Calculated properties

At the PET-OMat-S+D3(BJ) (machine-learned potential) level, the rubidium platinum sulfide RbPt₂S₃ [R-3m, rhombohedral] shows an arithmetic mean of the Voigt and Reuss shear moduli of 18.09 GPa, a VRH Young's modulus of 46.49 GPa, a c11 of 90.15 GPa, a c12 of 30.36 GPa, a c13 of 18.30 GPa and a c33 of 40.11 GPa. According to DFT-PBEsol, Ca2 S3 Se1 Sn2 [I4/mmm, tetragonal] has an arithmetic mean of the Voigt and Reuss shear moduli of 32.00 GPa, a VRH Young's modulus of 81.46 GPa, an ω_max(Γ) of the simulation cell of 247.3 cm⁻¹, a CaSnS₂–CaSnSe₂ mixing energy (P4/mmm endmembers as reference) of 4.250 meV atom⁻¹, a Poisson's ratio (Hill) of 0.273 and an aggregate compressional wave velocity VP of 4.891 km s⁻¹. According to PBEsol+D3(BJ), the magnesium cadmium sulfide MgCd₃S₄ [P-43m, cubic] has an arithmetic mean of the Voigt and Reuss shear moduli of 14.81 GPa, a VRH Young's modulus of 41.16 GPa, a CdS–MgS mixing energy (F-43m endmembers as reference) of 0.212 meV atom⁻¹, a Poisson's ratio (Hill) of 0.390, an aggregate compressional wave velocity VP of 4.386 km s⁻¹ and a transverse wave speed cT in a polycrystalline solid of 1.865 km s⁻¹. According to DFT-PBEsol, the Ti-Au-In compound TiAuIn [Cmcm, orthorhombic] has an arithmetic mean of the Voigt and Reuss shear moduli of 47.20 GPa, a VRH Young's modulus of 126.4 GPa, a Poisson's ratio (Hill) of 0.339, an aggregate compressional wave velocity VP of 4.186 km s⁻¹, a transverse wave speed cT in a polycrystalline solid of 2.068 km s⁻¹ and a Debye temperature from elastic constants of 263.6 K. At the MACE-MPA-0 (machine-learned potential) level, Ge2 Mg2 S3 Te3 [Cm, monoclinic] (remark: doubtful: it relaxed to a cell whose proportions differ from the given one's by over 8%) shows an arithmetic mean of the Voigt and Reuss shear moduli of 11.46 GPa, a VRH Young's modulus of 29.81 GPa, an ω_max(Γ) of the simulation cell of 293.6 cm⁻¹, a Poisson's ratio (Hill) of 0.300, an aggregate compressional wave velocity VP of 3.078 km s⁻¹ and a transverse wave speed cT in a polycrystalline solid of 1.644 km s⁻¹. According to DFT-PBEsol, LaTaO4 [C2/c] has an arithmetic mean of the Voigt and Reuss shear moduli of 63.91 GPa, a VRH Young's modulus of 167.1 GPa, a Poisson's ratio (Hill) of 0.307, an aggregate compressional wave velocity VP of 5.406 km s⁻¹, a transverse wave speed cT in a polycrystalline solid of 2.853 km s⁻¹ and a Debye temperature from elastic constants of 398.5 K. At the SevenNet-0 (machine-learned potential) level, the Ca-Y-Rh compound CaY₄Rh₅ [P4/mmm, tetragonal] shows an arithmetic mean of the Voigt and Reuss shear moduli of 28.93 GPa, a VRH Young's modulus of 78.08 GPa, a c11 of 126.2 GPa, a c12 of 69.93 GPa, a c13 of 66.74 GPa and a c33 of 120.3 GPa. At the PET-OMAD-S (machine-learned potential) level, GaB4P4Sb [I-4] shows an arithmetic mean of the Voigt and Reuss shear moduli of 95.55 GPa, a VRH Young's modulus of 230.5 GPa, a c11 of 243.3 GPa, a c12 of 64.11 GPa, a c13 of 83.31 GPa and a c33 of 228.3 GPa. At the DFT-PBEsol level, the yttrium aluminum niobium oxide YAlNb₂O₈ [C2, monoclinic] shows an arithmetic mean of the Voigt and Reuss shear moduli of 72.71 GPa, a VRH Young's modulus of 194.7 GPa, an ω_max(Γ) of the simulation cell of 786.0 cm⁻¹, a Poisson's ratio (Hill) of 0.339, an aggregate compressional wave velocity VP of 7.334 km s⁻¹ and a transverse wave speed cT in a polycrystalline solid of 3.618 km s⁻¹. According to DFT-HSE06, GaAl2P3 [Cc] has an arithmetic mean of the Voigt and Reuss shear moduli of 53.22 GPa, a VRH Young's modulus of 133.3 GPa, a Poisson's ratio (Hill) of 0.252, an empirical-model Hv of 8.037 GPa, an aggregate compressional wave velocity VP of 7.393 km s⁻¹ and a transverse wave speed cT in a polycrystalline solid of 4.257 km s⁻¹. At the SevenNet-0 (machine-learned potential) level, MnCoPtAl [F-43m] shows an arithmetic mean of the Voigt and Reuss shear moduli of 17.97 GPa, a VRH Young's modulus of 52.18 GPa, a c11 of 183.0 GPa, a c12 of 181.3 GPa, a c44 of 55.99 GPa and a Poisson's ratio (Hill) of 0.452. According to DFT-PBEsol, Ge5 Si6 Sn5 [Cm, monoclinic] has an arithmetic mean of the Voigt and Reuss shear moduli of 33.88 GPa, a VRH Young's modulus of 85.93 GPa, a Poisson's ratio (Hill) of 0.268 and an empirical-model Hv of 5.116 GPa.